PbBi2O6 (space group P-31m)
functional: rMS-RPBEl
directionally averaged hole effective mass (harmonic mean): 0.611 m_e

CsAgCdSe2 (space group I-4m2)
functional: DFT (PBEsol)
CBM effective mass: 0.14 m_e

NbMo2O8 (space group C2/m)
functional: MACE-MPA-0 (machine-learned potential)
frequency of the lowest Γ-point optical mode (negative values denote imaginary frequencies): -101.7 1/cm

MgBePbGeAs4 (space group C2), on the lattice of MgBeSnPbAs4
functional: GW (G0W0 from r2SCAN)
remark: doubtful
calculated electronic band gap: 0.40 eV

CdZn6Se7 (space group R3m)
functional: r2SCAN+SOC
CBM effective mass: 0.12 m_e

K2CdSnI6 (space group R3)
functional: r2SCAN+D3(BJ)
remark: doubtful: it includes the strain energy of another functional's geometry
formation enthalpy: -1.25 eV atom⁻¹

ordered SnCdSe0.5Te1.5 (space group C2/m)
functional: DFT (PBEsol)
theoretical density: 6.911 g/cm3
⟨d_NN⟩: 2.963 Å
unit cell dimension a: 14.11 Å
cell length b: 4.297 Å
c-axis lattice parameter: 7.411 Å
β angle of the conventional unit cell: 98.87 degrees

Ba3ScO (space group Pm-3m)
functional: HSE06 hybrid DFT
calculated electronic band gap: 0.00 eV

Ni3AgSn3 (space group Cm)
functional: HSE06 hybrid DFT
formation enthalpy: -0.11 eV atom⁻¹

LaZnGa3 (space group I-4m2), [100], [001] shear strain component = +1.8%
functional: PET-MAD-S 1.6 (machine-learned potential)
ΔE vs. the undeformed cell: 0.919 meV/atom
shear stress σ_s: 0.779 GPa

Rh6NiCu (space group C2/m)
functional: r2SCAN meta-GGA
unit cell dimension a: 8.400 Å
cell length b: 3.739 Å
c-axis lattice parameter: 7.487 Å
theoretical density: 11.67 g/cm3
⟨d_NN⟩: 2.634 Å
β angle of the conventional unit cell: 116.5 degrees

Mg3PdAu5Zn3 (space group Imm2), +0.5% uniaxial strain parallel to [100]
functional: HSEsol
density of states N(E) averaged over approximately E_F ± 0.4 eV: 0.223 states/eV per atom